With r²SCAN+rVV10, we obtain for trigonal Cd₃TeSe₂ (space group P3m1, #156) a hydrogenic donor binding energy of 11.1 meV, an orbit radius of a donor electron in the hydrogenic model of 62.2 Å and a total (electronic + ionic) dielectric constant ε_0 for screening of a point charge of 10.4.

Calculations on Zn5S3F4 (space group C2221) with r²SCAN+rVV10 yield a hydrogenic donor binding energy of 47.7 meV, an orbit radius of a donor electron in the hydrogenic model of 15.5 Å and a total (electronic + ionic) dielectric constant ε_0 for screening of a point charge of 9.8.

With r²SCAN, we obtain for tetragonal Zn₂CdSiAs₂S₂ (space group P4̄m2, #115) a hydrogenic donor binding energy of 16.1 meV, an orbit radius of a donor electron in the hydrogenic model of 40.8 Å and a total (electronic + ionic) dielectric constant ε_0 for screening of a point charge of 10.9.

Calculations on CaMg2Zr3N6 (space group Fddd) with r²SCAN yield a hydrogenic donor binding energy of 0.8 meV, an orbit radius of a donor electron in the hydrogenic model of 107.1 Å and a total (electronic + ionic) dielectric constant ε_0 for screening of a point charge of 84.1.

Calculations on tetragonal Zn₃Hg₃Se₄S₂ (space group I4̄2d, #122) with r²SCAN+rVV10 yield a hydrogenic donor binding energy of 3.9 meV, an orbit radius of a donor electron in the hydrogenic model of 118.1 Å and a total (electronic + ionic) dielectric constant ε_0 for screening of a point charge of 15.4.

Calculations on rock salt magnesium sulfide with r²SCAN yield a hydrogenic donor binding energy of 30.3 meV, an orbit radius of a donor electron in the hydrogenic model of 16.5 Å and a total (electronic + ionic) dielectric constant ε_0 for screening of a point charge of 14.3.

Calculations on B2Po2O7 (space group C2/m) with PBEsol yield a hydrogenic donor binding energy of 32.6 meV, an orbit radius of a donor electron in the hydrogenic model of 9.2 Å, an acceptor ionisation energy in the hydrogen-like model of 26.6 meV, a hydrogenic acceptor radius of 11.6 Å and a total (electronic + ionic) dielectric constant ε_0 for screening of a point charge of 23.3.

With PBEsol, we obtain for monoclinic CdMgSrP₂ (space group P2₁/m, #11) a hydrogenic donor binding energy of 38.8 meV, an orbit radius of a donor electron in the hydrogenic model of 10.2 Å and a total (electronic + ionic) dielectric constant ε_0 for screening of a point charge of 16.6.

With r²SCAN, we obtain for tetragonal ordered Cd₀.₅Zn₀.₅GeP₂ (space group I4̄, #82) a hydrogenic donor binding energy of 21.9 meV, an orbit radius of a donor electron in the hydrogenic model of 25.5 Å and a total (electronic + ionic) dielectric constant ε_0 for screening of a point charge of 12.8.

Calculations on monoclinic ordered Hg₀.₂₅Zn₀.₇₅GaAsTe (space group Pm, #6) with r²SCAN+rVV10 yield a hydrogenic donor binding energy of 4.4 meV, an orbit radius of a donor electron in the hydrogenic model of 119.8 Å and a total (electronic + ionic) dielectric constant ε_0 for screening of a point charge of 13.7.

Calculations on orthorhombic AlGaO₃ (space group Pna2₁, #33) with r²SCAN yield a hydrogenic donor binding energy of 37.0 meV, an orbit radius of a donor electron in the hydrogenic model of 14.9 Å and a total (electronic + ionic) dielectric constant ε_0 for screening of a point charge of 12.9.

Calculations on rock salt magnesium selenide (space group Fm3̄m, #225) with r²SCAN yield a hydrogenic donor binding energy of 17.8 meV, an orbit radius of a donor electron in the hydrogenic model of 23.6 Å and a total (electronic + ionic) dielectric constant ε_0 for screening of a point charge of 16.9.

Calculations on In8Ga3N11 (space group P21) with r²SCAN yield a hydrogenic donor binding energy of 5.5 meV, an orbit radius of a donor electron in the hydrogenic model of 102.0 Å and a total (electronic + ionic) dielectric constant ε_0 for screening of a point charge of 12.9.

With r²SCAN, we obtain for monoclinic Mg₃YCa₃LiSeS₇ (space group Cm, #8) a hydrogenic donor binding energy of 44.8 meV, an orbit radius of a donor electron in the hydrogenic model of 10.9 Å and a total (electronic + ionic) dielectric constant ε_0 for screening of a point charge of 14.5.

With r²SCAN+rVV10, we obtain for orthorhombic GaAgTeSe (space group I2₁2₁2₁, #24) a hydrogenic donor binding energy of 9.4 meV, an orbit radius of a donor electron in the hydrogenic model of 67.1 Å and a total (electronic + ionic) dielectric constant ε_0 for screening of a point charge of 11.4.

With r²SCAN+rVV10, we obtain for chalcopyrite cadmium tin phosphide (space group I4̄2d, #122) a hydrogenic donor binding energy of 5.9 meV, an orbit radius of a donor electron in the hydrogenic model of 92.4 Å and a total (electronic + ionic) dielectric constant ε_0 for screening of a point charge of 13.2.